DFT results

Pd6MnMg (P4/mmm) | r2SCAN with spin–orbit coupling | orbital moments (spins along c, Mn): 0.014 μB | orbital moments (spins along a, Mn): 0.014 μB
melt-quenched amorphous ZrO (atomic ratio Zr:O = 33.3:66.7), Pt interstitial, mean over sites | r²SCAN (remark: the same calculation in HSE06 failed its lab check; a learned potential made the glass) | transition level above valence band (+3/+2): 0.42 eV | transition level above valence band (+2/+1): 2.40 eV | transition level above valence band (+1/0): 1.59 eV | transition level above valence band (0/-1): 3.65 eV
BiIrS (P21/c), 193Ir Mössbauer spectrum | r²SCAN | quadrupole splitting (Ir): -1.08 mm/s | field gradient Vzz (Ir): -6.56 ×10²¹ V/m² | field gradient's asymmetry (Ir): 0.65
C14H11F6N2OP (P-1) | r2SCAN+rVV10 shifted to the HSE06 gap | Abbe number: 5.7
I-42d CdSnAs2(110) on Pmna PdP2O6(010) | r2SCAN+rVV10 with HSE06 band edges | valence offset (film less substrate): 1.82 eV | conduction offset (film less substrate): -1.95 eV
F-43m SiC(110) on I-43d Bi4Ge3O12(110) | r2SCAN+rVV10 with HSE06 band edges (remark: this method missed its lab check) | conduction offset (film less substrate): -0.54 eV
In4CdAs4S (R3m) | r2SCAN+rVV10 | rms displacement at 298 K (S, c): 0.110 Å | rms displacement at 298 K (S, perpendicular to c): 0.118 Å
AlKP4O12 (C2/m), at 600 K | r²SCAN | four phonon percent of heat carrying phonons scattering: 17 | tunnelling percent of conductivity: 47
CaBi2O4 (C2/m), Cl on O's site, site 4i at 0.37 0 0.04 | r2SCAN with HSE06 band edges (remark: further charges may be stable) | transition level below conduction band (+1/0): 0.26 eV
Au2Sc2Ca (P4/mbm), 197Au Mössbauer parameters | r²SCAN | quadrupole splitting (Au): -2.01 mm/s | field gradient Vzz (Au): -17.3 ×10²¹ V/m² | field gradient's asymmetry (Au): 0.79
wurtzite InN (P63mc), at 600 K | r²SCAN | lattice thermal conductivity: 47 W/(m K) | isotopically pure lattice thermal conductivity: 47 W/(m K) | lattice thermal conductivity in 100 nm grains: 23 W/(m K) | lattice thermal diffusivity: 19 mm²/s | isochoric heat capacity: 2.48 MJ/(m³ K) | heat capacity weighted anharmonic linewidth percent of frequency: 0.60
melt-quenched amorphous HfO (atomic ratio Hf:O = 33.3:66.7), Fe interstitial, mean over sites | HSE06 (remark: this method failed its lab check; a learned potential made the glass) | transition level above valence band (+4/+3): 0.59 eV
GeI2/BiClTe heterobilayer | r2SCAN+rVV10 with HSE06 band edges (remark: this method failed a lab check: barrier for holes) | hole barrier from the lower sheet into the upper: 0.392 eV
FePd5Pt6 (Cmmm) | r2SCAN with spin–orbit coupling | orbital moments (spins along c, Fe): 0.075 μB | orbital moments (spins along a, Fe): 0.078 μB
Li4SrP2 (R-3m), interstitial Sr, in the growth that favours it most | r2SCAN with HSE06 band edges (remark: further charges may be stable) | formation energy with Fermi level in mid gap: 1.10 eV
alpha-GeTe, Mn interstitial | HSE06 (remark: further charges may be stable) | zero phonon line (hole capture at charge +1): 0.49 eV | relaxation energy (hole capture at charge +1): 0.14 eV | mean phonon energy (hole capture at charge +1): 15 meV | emission peak if radiative (hole capture at charge +1): 0.36 eV | emission width at 300 K (hole capture at charge +1): 0.20 eV
SnZnSbAs (R3m) | r2SCAN+rVV10 | rms displacement along one axis at 0 K (Zn): 0.051 Å | rms displacement along one axis at 0 K (Sn): 0.041 Å | rms displacement along one axis at 0 K (Sb): 0.040 Å | rms displacement along one axis at 0 K (As): 0.044 Å
Y4PtBi (P21/m) | r²SCAN | energy of formation: -0.84 eV per atom
NaTeF6 (P312) | r²SCAN | net moment: 0.00 μB per atom
In2Ba3O6 (I4/mmm), Ba self-interstitial, in the growth that favours it most | r2SCAN with HSE06 band edges (remark: further charges may be stable) | formation energy with Fermi level in mid gap: 0.94 eV
amorphous Al1O1.29N0.14 on GaN | r²SCAN (remark: a learned potential made the glass) | insulator density: 3.122 g/cm³ | insulator's optical permittivity: 2.936
LaNiIr2 (R-3m), 193Ir Mössbauer spectrum | r²SCAN | quadrupole splitting (Ir): -3.94 mm/s | field gradient Vzz (Ir): -25.5 ×10²¹ V/m² | field gradient's asymmetry (Ir): 0.08
YTlTe2 (R-3m) | r2SCAN+rVV10 and r2SCAN | electron polaron mass: 1.0 m_e
CoAg3F7 (P1) | r2SCAN+U | volume: 13.7 Å³ per atom